Simulation summary

Within HSEsol+SOC, CaSF (C2/m) (lattice parameters set to BaSF values) (remark: without LO-TO splitting) is found to have a highest zone-center phonon of 502 cm-1.